{"formula": "Co2Au2GaSb", "sg": "P-6m2", "xc": "DFT-LDA", "N(E) within ~0.2 eV of E_F [states/eV per atom]": 0.780}